First-principles data

MVS run on monoclinic intermetallic Sc2CuGa2 (C2/m, no. 12) finished: density of states within about 0.4 eV of the Fermi energy = 0.528 states/eV per atom
vdW-DF-cx run on tetragonal calcium cobalt palladium germanide (CaCoPdGe2) (I-4m2, no. 119), neutral V_Pd defect, calculated in a cell of 25 atoms finished: density of states within about 0.4 eV of the Fermi energy = 0.657 states/eV per atom, spin polarisation of the electronic states near the Fermi level = -1.83 %, total spin moment m_s of the cell = 1.712 Bohr magnetons, highest spin magnetic moment among all atomic sites = 0.688 Bohr magnetons
DFT-LDA run on tetragonal Ge3Si2 (I-4m2, no. 119), neutral V_Si defect (site 1 of 2), supercell of 30 atoms, under germanium-rich conditions (remark: doubtful: it includes the strain energy of another functional's geometry) finished: defect formation enthalpy ΔH_f = 2.77 eV
r2SCAN+SOC run on CaPt2GeSi (P4/nmm), (100) surface, 6.4 Å film finished: density of states within about 0.2 eV of the Fermi energy = 0.524 states/eV per atom
r2SCAN+D3(BJ)-ATM run on tetragonal strontium palladium silver arsenide (SrPdAgAs2) (P4/nmm, no. 129) finished: density of states within about 0.2 eV of the Fermi energy = 0.265 states/eV per atom
DFT (PBEsol) run on tetragonal intermetallic ScZrRuGa (P4mm, no. 99), (110)-oriented surface, 4.6 Å thin film finished: E_surf = 1.73 J/m2
HISS run on barium manganese nitride (BaMnN3), thin (100)-oriented layer, ≈8-Å-thick layer with the outermost Mn substituted by Re, indices in the ordered crystal's lattice basis finished: WF = 4.03 eV
Stillinger-Weber (force field) run on orthorhombic Zn8SeTe7 (Pmm2, no. 25) finished: atomic volume = 27.6 Å3/atom